Calculations on La8CoIrPd2 (P2/m) with r²SCAN yield a Fermi-level DOS including spin-orbit effects of 0.78 per eV per atom. Calculations on Cu2PtCl6 (R-3) with HSE yield a computed E_gap of 1.97 eV. Calculations on Ti6Si2B (P-62m) with r²SCAN yield a spectral width of the hyperbolic regime of 0.00 eV and an average interband ε₂ between 800 and 2500 nm of 33. Calculations on Mn3Cr3O8 (C2/m) with r²SCAN+U yield a pressure derivative of the band gap of 0.9 meV/GPa, a computed V(dE_g/dV) of -0.16 eV, a computed hydrostatic deformation potential of the lowest direct gap (dE/d ln V) of -0.20 eV, a slope of ln(magnetic moment) vs. ln(volume) of 0.20 and a bulk modulus of elasticity of 181 GPa. With r²SCAN, we obtain for YZr5 (Amm2) an interband part of Im ε(ω) at a photon energy of 3 eV of 15 and an interband part of Im ε(ω) at a photon energy of 5 eV of 6.8. With r²SCAN+rVV10, we obtain for Ta2TeS3 (Imm2) a λ_dip (reflectance) of 670 nm and a reflectivity at the dip of 21 %. Calculations on Ba2NiUO6 (Fm-3m) with r²SCAN+U yield a 300 K effective density of valence-band states NV of 4.7e+20 per cm³, a valence-band separation Ev1 − Ev2 within the VBM spin channel of 0.00 eV and an absolute energy difference between the majority- and minority-spin VBMs of 0.64 eV. With r²SCAN, we obtain for BaCaPd4Sn2 (P-6m2) a lightness (L*) of 73, a redness (a*) of 4, a CIELAB yellow-blue coordinate b* of 12 and a CIE 1976 a,b chroma of 12.